Compound	Space group	Theory	Remark	Result
InGa3P4	Pmm2	DFT-PBEsol	without LO-TO splitting	highest zone-center phonon 376 cm⁻¹
CuGaNiSr	R3m	DFT-PBEsol	-	elastic constant C13 21.75 GPa; elastic constant C33 97.66 GPa; elastic constant C44 14.50 GPa; Drude plasma energy (mean over directions) 5.463 eV; Drude plasma energy (in the basal plane) 6.370 eV; Drude plasma energy (along c) 2.896 eV
AuCuTaZn	F$\bar{4}$3m	PET-OMat-S (machine-learned potential)	-	bulk modulus 151 GPa
Rb2AuBr	Fm-3m	vdW-DF3-opt2	without LO-TO splitting	highest zone-center phonon 81 cm⁻¹